Computed values

Crystal, Symmetry, Theory, Result
Hf2TaRu5Si2, "P4/mbm, #127", r2SCAN, avg. Bader vol. (Hf) 13.0 Å^3; avg. Bader vol. (Ta) 13.7 Å^3; avg. Bader vol. (Ru) 18.6 Å^3; avg. Bader vol. (Si) 10.0 Å^3
BaInGa, "P4/nmm, #129", r2SCAN, Ba 5p electron count per atom (filled states) 5.9; occupied Ba 5p band center relative to the Fermi level -14.26 eV; In 5s electron count per atom (filled states) 1.2; occupied In 5s band center relative to the Fermi level -5.52 eV; In 5p electron count per atom (filled states) 2.1; occupied In 5p band center relative to the Fermi level -3.25 eV
GdTeCl, "P4/nmm, #129", r2SCAN+rVV10, principal EFG component Vzz at the Cl site 5.22 ×10²¹ V/m²; Cl-site field-gradient asymmetry parameter 0.00; size of the Cl NMR quadrupolar coupling CQ 10.3 MHz; position of the highest-frequency peak in the chlorine NQR spectrum 5.16 MHz
WMo14Cr, "P4/mmm, #123", r2SCAN, magnetic moment on the tungsten atom 0.09 μ_B; magnetic moment on the chromium atom 1.23 μ_B